DFT results

amorphous InGaZnO4 (cooled at 270 K/ps), O atom (bonded to 3 In; 2.87 Å from the defect) at an O vacancy holding one H (charge +1; as H on metal; the missing O was bonded to 1 In, 1 Ga and 2 Zn; nearest metals Ga at 1.9 Å, Zn at 2.4 Å, Zn at 2.5 Å, In at 2.8 Å and Ga at 3.3 Å) by LAK on r2SCAN geometries (remark: such values missed their lab check; a learned potential made the glass) → ¹⁷O C_Q 3.37 MHz